First-principles data

r2SCAN+rVV10 shifted to the HSE06 gap gives CsKAgSb (space group P21/m) an optical absorption coefficient for vertical transitions at a wavelength of 589 nm of 4.8 per μm.